Calculated properties

antipolar orthorhombic (Pbca) Hf0.5Zr0.5O2 with Nb on 12.5% of the cation sites and N on 6.25% of the anion sites, stress-free, one quasi-random Hf14Zr14Nb4O60N4 cell by DFT (PBEsol) (remark: not checked against measurements) => energy relative to the polar Pca21 phase -5.0 meV per formula unit
polar Pca2₁ ZrO2 containing Gd on 6.25% of cation sites together with compensating O-site vacancies on 1.56% of O sites, Zr30Gd2O63 SQS (one configuration), (001) film strained biaxially by -1%, collective polarization reversal with role reversal of polar and spacer layers by r²SCAN+rVV10 (remark: 4f levels left out) => volume per cation site (at the transition state) 33.89 Å³, calculated band gap (at the transition state) 4.31 eV